Calculated properties

The (100) surface of BaScAu [P4/nmm] (9.6 Å film) was studied in r2SCAN+D3(BJ)-ATM, where its surface energy equals 0.8 J/m2.
Within PBEsol, the (100) face of Hf2Zn [I4/mmm] (6.4 Å slab) is found to have a surface energy of 2.1 J/m2.
The (110) face of Rh2Sn [Pnma] (10.0 Å slab) was studied in BEEF-vdW (remark: doubtful: it includes the strain energy of another functional's geometry), where its surface energy equals 1.6 J/m2.
The (100) face of Hf2TiGa2 [P4/mbm] (10.4 Å slab) was studied in r²SCAN, where its surface energy equals 2.3 J/m2.
Within r²SCAN, the (100) surface of Hf2PdSi2 [Immm] (5.7 Å film) is found to have a surface energy of 2.3 J/m2.
The (010) face of Ti5WGe2Si2 [Cmmm] (4.4 Å slab) was studied in r²SCAN, where its surface energy equals 1.3 J/m2.
The (001) face of TiPt2Zn2 [C2/m] (13.3 Å slab) was studied in PBEsol, where its surface energy equals 1.5 J/m2.
Within PET-OMat-S (machine-learned potential), the (010) face of MnPt2Zn8 [Immm] (10.5 Å slab) (remark: not the ground state) is found to have a surface energy of 0.8 J/m2.
The (11-20) face of CoNiCu2 [P-6m2] (6.2 Å slab) was studied in HSE06 (remark: doubtful: it includes the strain energy of another functional's geometry), where its surface energy equals 1.4 J/m2.
Within HSE06, the (100) face of Ca2Cu3O5 [Cmmm] (3.8 Å slab) (remark: doubtful: it includes the strain energy of another functional's geometry) is found to have a surface energy of 1.1 J/m2.
Within SOGGA, the (010) face of LaCrSe3 [Pnma] (3.9 Å slab) (remark: doubtful: it includes the strain energy of another functional's geometry) is found to have a surface energy of 0.6 J/m2.
Within HSE06, the (100) surface of Ca3Mg2Al7 [C2/m] (4.6 Å film) (remark: doubtful: it includes the strain energy of another functional's geometry) is found to have a surface energy of 0.9 J/m2.